Computed values

Task: estimate the GGA-PBEsol result for the band of the symmetric N-H stretch of weakly hydrogen-bonded NH2 bonded to Hf and Si (the higher in wavenumber of 2 such; one mode per cell) at the reacting site before the step N-HfCl(NH2)2* + NH3 → N-Hf(NH2)3* + HCl (earlier: HfCl4 binds at N-H and loses Cl as HCl, then NH3 replaces the grafted group's Cl with NH2, releasing HCl (twice)) on (0001) face of beta-Si3N4 carrying 6.0 NH2 sites and 6.0 NH sites per nm² (1.5 nm² cell) (remark: not checked against measurements; rough, from few k-points).
Answer: IR intensity per cell summed over both in-plane directions 60 km/mol

Task: estimate the GGA-PBEsol result for the band of the bend of CH bonded to two O (mixed with the antisymmetric O-C stretch of CH bonded to two O; the higher in wavenumber of 2 such; one mode per cell) at the reacting site after the step O-Ru(C5H5)* + HCOOH → O-Ru(O2CH)* + CpH (earlier: RuCp2 binds at O-H and loses Cp as CpH) on Q³ α-cristobalite SiO2(101) surface (4.9 SiOH nm⁻²) (1.6 nm² cell) (remark: not checked against measurements; the product may have lower forms).
Answer: IR intensity per cell with the field normal to the surface 1.3 km/mol

Task: estimate the r²SCAN+rVV10 result for the band of the Si-H stretch of SiH bonded to three Si (the higher in wavenumber of 2 such; one mode per cell) at the reacting site after the step SiH3CH3(g) → SiH3* + CH3* (at two bonded surface atoms (bare Si and bare Si)) on otherwise H-passivated (110) surface of Si (1.3 nm² cell) (remark: not checked against measurements; the product may have lower forms).
Answer: IR intensity per cell with the field normal to the surface 7.4 km/mol